Computed values

GGA-PBEsol predicts that cubic Pt8Zr4MgSc3 (Pm-3m) (wavelength: 633, thickness: 10) has a b* (yellowness/blueness) of 26, a C*_ab of 26, an α_sol (flat surface) of 38 %, a visible light transmittance of a film 10 nm thick of 47 %, an energy width of the hyperbolic regime of 0.00 eV and a polarised reflectance contrast ΔR at 633 nm of 0 points.

r²SCAN gives L12 yttrium trialuminide (Pm-3m) (wavelength: 555, thickness: 10) a b* (yellowness/blueness) of -3, a C*_ab of 4, an α_sol (flat surface) of 39 %, a visible light transmittance of a film 10 nm thick of 11 %, an energy width of the hyperbolic regime of 0.00 eV and a polarised reflectance contrast ΔR at 555 nm of 0 points.

GGA-PBEsol predicts that rhombohedral HfInS2 (R-3m) (wavelength: 633, thickness: 10) has a b* (yellowness/blueness) of -9, a C*_ab of 13, an α_sol (flat surface) of 51 %, a visible light transmittance of a film 10 nm thick of 39 %, an energy width of the hyperbolic regime of 0.65 eV and a polarised reflectance contrast ΔR at 633 nm of 27 points.

GGA-PBEsol predicts that cubic CuPt7Zr4Sc4 (P-43m) (wavelength: 633, thickness: 10) has a b* (yellowness/blueness) of 35, a C*_ab of 35, an α_sol (flat surface) of 38 %, a visible light transmittance of a film 10 nm thick of 48 %, an energy width of the hyperbolic regime of 0.00 eV and a polarised reflectance contrast ΔR at 633 nm of 0 points.

GGA-PBEsol predicts that ThMg3C (Cmcm) (wavelength: 532, thickness: 10) has a b* (yellowness/blueness) of 1, a C*_ab of 2, an α_sol (flat surface) of 32 %, a visible light transmittance of a film 10 nm thick of 23 %, an energy width of the hyperbolic regime of 0.00 eV and a polarised reflectance contrast ΔR at 532 nm of 12 points.

GGA-PBEsol gives Ac3In (Pm-3m) (wavelength: 532, thickness: 10) a b* (yellowness/blueness) of 1, a C*_ab of 5, an α_sol (flat surface) of 32 %, a visible light transmittance of a film 10 nm thick of 19 %, an energy width of the hyperbolic regime of 0.00 eV and a polarised reflectance contrast ΔR at 532 nm of 0 points.

r²SCAN gives tetragonal Co2ThB2 (I4/mmm) (wavelength: 633, thickness: 10) a b* (yellowness/blueness) of 7, a C*_ab of 7, an α_sol (flat surface) of 44 %, a visible light transmittance of a film 10 nm thick of 24 %, an energy width of the hyperbolic regime of 0.00 eV and a polarised reflectance contrast ΔR at 633 nm of 6 points.

r²SCAN gives rhombohedral Ag2I3Br4 (R-3m) (wavelength: 288, thickness: 10) a b* (yellowness/blueness) of 1, a C*_ab of 5, an α_sol (flat surface) of 73 %, a visible light transmittance of a film 10 nm thick of 38 %, an energy width of the hyperbolic regime of 0.37 eV and a polarised reflectance contrast ΔR at 288 nm of 39 points.

GGA-PBEsol predicts that trigonal Mg7CaB2 (P3m1) (wavelength: 564, thickness: 10) has a b* (yellowness/blueness) of 1, a C*_ab of 2, an α_sol (flat surface) of 13 %, a visible light transmittance of a film 10 nm thick of 33 %, an energy width of the hyperbolic regime of 0.00 eV and a polarised reflectance contrast ΔR at 564 nm of 2 points.

GGA-PBEsol predicts that NaSc4Se5 (R3m) (wavelength: 633, thickness: 200) has a b* (yellowness/blueness) of -12, a C*_ab of 14, an α_sol (flat surface) of 58 %, a visible light transmittance of a film 200 nm thick of 4 %, an energy width of the hyperbolic regime of 0.06 eV and a polarised reflectance contrast ΔR at 633 nm of 0 points.

GGA-PBEsol gives hexagonal Zn4PdCa (P-6m2) (wavelength: 532, thickness: 10) a b* (yellowness/blueness) of 24, a C*_ab of 24, an α_sol (flat surface) of 28 %, a visible light transmittance of a film 10 nm thick of 46 %, an energy width of the hyperbolic regime of 0.00 eV and a polarised reflectance contrast ΔR at 532 nm of 15 points.

GGA-PBEsol gives Ti2O3 (P-4m2) (wavelength: 633, thickness: 10) a b* (yellowness/blueness) of 29, a C*_ab of 30, an α_sol (flat surface) of 53 %, a visible light transmittance of a film 10 nm thick of 49 %, an energy width of the hyperbolic regime of 0.28 eV and a polarised reflectance contrast ΔR at 633 nm of 11 points.

r²SCAN predicts that triclinic Ba2N3 (P-1) (wavelength: 633, thickness: 10) has a b* (yellowness/blueness) of 22, a C*_ab of 22, an α_sol (flat surface) of 43 %, a visible light transmittance of a film 10 nm thick of 78 %, an energy width of the hyperbolic regime of 1.07 eV and a polarised reflectance contrast ΔR at 633 nm of 65 points.

GGA-PBEsol predicts that LiZnGe (P4/nmm) (wavelength: 633, thickness: 10) has a b* (yellowness/blueness) of -9, a C*_ab of 20, an α_sol (flat surface) of 40 %, a T_vis (10 nm film) of 43 % and an energy width of the hyperbolic regime of 0.00 eV.

r²SCAN predicts that Li2CaBi2 (I4/mmm) (wavelength: 633, thickness: 10) has a b* (yellowness/blueness) of -19, a C*_ab of 21, an α_sol (flat surface) of 46 %, a T_vis (10 nm film) of 61 % and an energy width of the hyperbolic regime of 1.62 eV.

GGA-PBEsol predicts that cubic Ni2TiLi (Fm-3m) (wavelength: 350, thickness: 10) has a b* (yellowness/blueness) of -3, a C*_ab of 4, an α_sol (flat surface) of 40 %, a visible light transmittance of a film 10 nm thick of 19 %, an energy width of the hyperbolic regime of 0.00 eV and a polarised reflectance contrast ΔR at 350 nm of 0 points.

GGA-PBEsol predicts that tetragonal Be2BaSiP (I4mm) (wavelength: 800, thickness: 10) has a b* (yellowness/blueness) of -7, a C*_ab of 7, an α_sol (flat surface) of 56 %, a visible light transmittance of a film 10 nm thick of 45 %, an energy width of the hyperbolic regime of 0.23 eV and a polarised reflectance contrast ΔR at 800 nm of 5 points.

GGA-PBEsol gives tetragonal PtCaP (I4_1md) (wavelength: 800, thickness: 10) a b* (yellowness/blueness) of 4, a C*_ab of 4, an α_sol (flat surface) of 49 %, a visible light transmittance of a film 10 nm thick of 35 %, an energy width of the hyperbolic regime of 0.00 eV and a polarised reflectance contrast ΔR at 800 nm of 1 points.

GGA-PBE gives hexagonal AuBaLi (P-6m2) (wavelength: 530, thickness: 10) a b* (yellowness/blueness) of -5, a C*_ab of 5, an α_sol (flat surface) of 31 %, a T_vis (10 nm film) of 50 % and an energy width of the hyperbolic regime of 0.00 eV.

r²SCAN predicts that tetragonal Al5Ni2Zr (I4/mmm) (wavelength: 633, thickness: 10) has a b* (yellowness/blueness) of 3, a C*_ab of 3, an α_sol (flat surface) of 45 %, a visible light transmittance of a film 10 nm thick of 24 %, an energy width of the hyperbolic regime of 0.00 eV and a polarised reflectance contrast ΔR at 633 nm of 4 points.

GGA-PBEsol predicts that tetragonal CuCa2LiSb4 (P-4m2) (wavelength: 633, thickness: 10) has a b* (yellowness/blueness) of 27, a C*_ab of 28, an α_sol (flat surface) of 35 %, a visible light transmittance of a film 10 nm thick of 66 %, an energy width of the hyperbolic regime of 0.02 eV and a polarised reflectance contrast ΔR at 633 nm of 47 points.

r2SCAN+rVV10 predicts that tetragonal AgNdSb2 (P4/nmm) (wavelength: 633, thickness: 10) has a b* (yellowness/blueness) of 1, a C*_ab of 1, an α_sol (flat surface) of 47 %, a visible light transmittance of a film 10 nm thick of 29 %, an energy width of the hyperbolic regime of 0.52 eV and a polarised reflectance contrast ΔR at 633 nm of 2 points.

GGA-PBE predicts that rhombohedral Li8OF3 (R-3m) (wavelength: 633, thickness: 10) has a b* (yellowness/blueness) of 2, a C*_ab of 2, an α_sol (flat surface) of 35 %, a T_vis (10 nm film) of 97 % and an energy width of the hyperbolic regime of 2.39 eV.

r2SCAN+rVV10 predicts that hexagonal Mo3KSe3 (P6_3/m) (wavelength: 633, thickness: 10) has a b* (yellowness/blueness) of -4, a C*_ab of 4, an α_sol (flat surface) of 64 %, a visible light transmittance of a film 10 nm thick of 37 %, an energy width of the hyperbolic regime of 0.44 eV and a polarised reflectance contrast ΔR at 633 nm of 12 points.

r²SCAN gives tetragonal Cu42Ba5P10 (P4/mmm) (wavelength: 800, thickness: 10) a b* (yellowness/blueness) of 9, a C*_ab of 11, an α_sol (flat surface) of 33 %, a visible light transmittance of a film 10 nm thick of 52 %, an energy width of the hyperbolic regime of 0.00 eV and a polarised reflectance contrast ΔR at 800 nm of 3 points.

r²SCAN predicts that orthorhombic Sn3Cd3Lu2 (Fmmm) (wavelength: 633, thickness: 10) has a b* (yellowness/blueness) of 4, a C*_ab of 4, an α_sol (flat surface) of 29 %, a visible light transmittance of a film 10 nm thick of 19 %, an energy width of the hyperbolic regime of 0.00 eV and a polarised reflectance contrast ΔR at 633 nm of 7 points.

GGA-PBEsol predicts that tetragonal AlGa5Mg2Li2 (P4/mmm) (wavelength: 300, thickness: 10) has a b* (yellowness/blueness) of -3, a C*_ab of 4, an α_sol (flat surface) of 18 %, a visible light transmittance of a film 10 nm thick of 17 %, an energy width of the hyperbolic regime of 0.00 eV and a polarised reflectance contrast ΔR at 300 nm of 2 points.

r²SCAN predicts that tetragonal NbY4Te5 (I4/m) (wavelength: 633, thickness: 10) has a b* (yellowness/blueness) of 24, a C*_ab of 27, an α_sol (flat surface) of 50 %, a visible light transmittance of a film 10 nm thick of 65 %, an energy width of the hyperbolic regime of 0.00 eV and a polarised reflectance contrast ΔR at 633 nm of 4 points.

r²SCAN gives trigonal Sn2Zn19PbS19 (P3m1) (wavelength: 555, thickness: 200) a b* (yellowness/blueness) of -4, a C*_ab of 5, an α_sol (flat surface) of 77 %, a visible light transmittance of a film 200 nm thick of 10 %, an energy width of the hyperbolic regime of 0.48 eV and a polarised reflectance contrast ΔR at 555 nm of 13 points.

GGA-PBE predicts that cubic BeCu2Zr (Fm-3m) (wavelength: 633, thickness: 10) has a b* (yellowness/blueness) of -3, a C*_ab of 6, an α_sol (flat surface) of 48 %, a T_vis (10 nm film) of 38 % and an energy width of the hyperbolic regime of 0.00 eV.

GGA-PBEsol predicts that cubic Ba2TlTeO6 (Fm-3m) (wavelength: 633, thickness: 200) has a b* (yellowness/blueness) of -9, a C*_ab of 9, an α_sol (flat surface) of 72 %, a visible light transmittance of a film 200 nm thick of 20 %, an energy width of the hyperbolic regime of 0.00 eV and a polarised reflectance contrast ΔR at 633 nm of 0 points.

r²SCAN predicts that tetragonal Ir2BaSi2 (I4/mmm) (wavelength: 633, thickness: 10) has a b* (yellowness/blueness) of 7, a C*_ab of 9, an α_sol (flat surface) of 53 %, a visible light transmittance of a film 10 nm thick of 39 %, an energy width of the hyperbolic regime of 0.00 eV and a polarised reflectance contrast ΔR at 633 nm of 13 points.